DFT results

r2SCAN gives H-decorated O vacancy near the interface of amorphous HfO2 on amorphous InGaZn4O7 (1.8 Å into the amorphous HfO2 from interface 1) (remark: one site in one model; the passivant doesn't stay bonded at the defect; this method missed its lab check) a O-H bond length (charge state +3) of 0.975 Å, a harmonic O-H stretch wavenumber (charge state +3) of 3572 cm-1, an anharmonic O-H stretch wavenumber (charge state +3) of 3374 cm-1, a harmonic O-D stretch wavenumber (charge state +3) of 2600 cm-1 and an anharmonic O-D stretch wavenumber (charge state +3) of 2495 cm-1.

r2SCAN predicts that V_O+H+F near the interface of amorphous Al2O3 on amorphous InGaZnO4 (0.6 Å into the amorphous Al2O3 from interface 1) (remark: one site in one model; this method missed its lab check) has a O-H bond length (charge state +2) of 0.972 Å, a harmonic O-H stretch wavenumber (charge state +2) of 3513 cm-1, an anharmonic O-H stretch wavenumber (charge state +2) of 3268 cm-1, a harmonic O-D stretch wavenumber (charge state +2) of 2557 cm-1 and an anharmonic O-D stretch wavenumber (charge state +2) of 2427 cm-1.

r2SCAN predicts that N_O + H near the interface of amorphous Al2O3 on amorphous InGaZn4O7 (6.4 Å into the amorphous InGaZn4O7 from interface 1) (remark: one site in one model; this method missed its lab check) has a O-H bond length (charge state 0) of 0.976 Å, a harmonic O-H stretch wavenumber (charge state 0) of 3523 cm-1, an anharmonic O-H stretch wavenumber (charge state 0) of 3280 cm-1, a harmonic O-D stretch wavenumber (charge state 0) of 2565 cm-1 and an anharmonic O-D stretch wavenumber (charge state 0) of 2437 cm-1.

r2SCAN predicts that an O vacancy with added 2 H near the interface of orthorhombic Hf0.5Zr0.5O2(100) on amorphous SiO2 (0.3 Å into the orthorhombic Hf0.5Zr0.5O2 from interface 1) (remark: one site in one model; the passivant doesn't stay bonded at the defect; this method missed its lab check) has a O-H bond length (charge state +4) of 0.969 Å, a harmonic O-H stretch wavenumber (charge state +4) of 3685 cm-1, an anharmonic O-H stretch wavenumber (charge state +4) of 3498 cm-1, a harmonic O-D stretch wavenumber (charge state +4) of 2683 cm-1 and an anharmonic O-D stretch wavenumber (charge state +4) of 2583 cm-1.

r2SCAN gives V_O with 2 added H near the a-Al2O3/a-In3GaZn2O8 interface (5.2 Å into the amorphous Al2O3 from interface 1) (remark: one site in one model; the passivant doesn't stay bonded at the defect; this method missed its lab check) a O-H bond length (charge state +4) of 0.974 Å, a harmonic O-H stretch wavenumber (charge state +4) of 3596 cm-1, an anharmonic O-H stretch wavenumber (charge state +4) of 3401 cm-1, a harmonic O-D stretch wavenumber (charge state +4) of 2618 cm-1 and an anharmonic O-D stretch wavenumber (charge state +4) of 2514 cm-1.

r2SCAN gives W on Ga's site with added H near the interface of amorphous HfO2 on amorphous InGa3Zn2O8 (5.8 Å into the amorphous InGa3Zn2O8 from interface 1) (remark: one site in one model; this method missed its lab check) a O-H bond length (charge state +4) of 0.999 Å, a harmonic O-H stretch wavenumber (charge state +4) of 3050 cm-1, an anharmonic O-H stretch wavenumber (charge state +4) of 2658 cm-1, a harmonic O-D stretch wavenumber (charge state +4) of 2221 cm-1 and an anharmonic O-D stretch wavenumber (charge state +4) of 2018 cm-1.

r2SCAN gives W_Ga + H near the interface of amorphous SiO2 on amorphous InGaZnO4 (6.1 Å into the amorphous InGaZnO4 from interface 1) (remark: one site in one model; the passivant doesn't stay bonded at the defect; this method missed its lab check) a O-H bond length (charge state +4) of 1.007 Å, a harmonic O-H stretch wavenumber (charge state +4) of 2939 cm-1, an anharmonic O-H stretch wavenumber (charge state +4) of 2503 cm-1, a harmonic O-D stretch wavenumber (charge state +4) of 2139 cm-1 and an anharmonic O-D stretch wavenumber (charge state +4) of 1917 cm-1.

r2SCAN predicts that H-decorated O vacancy near the interface of amorphous HfO2 on amorphous In3GaZn2O8 (6.4 Å into the amorphous In3GaZn2O8 from interface 1) (remark: one site in one model; the passivant doesn't stay bonded at the defect; this method missed its lab check) has a O-H bond length (charge state +3) of 1.004 Å, a harmonic O-H stretch wavenumber (charge state +3) of 2957 cm-1, an anharmonic O-H stretch wavenumber (charge state +3) of 2509 cm-1, a harmonic O-D stretch wavenumber (charge state +3) of 2152 cm-1 and an anharmonic O-D stretch wavenumber (charge state +3) of 1925 cm-1.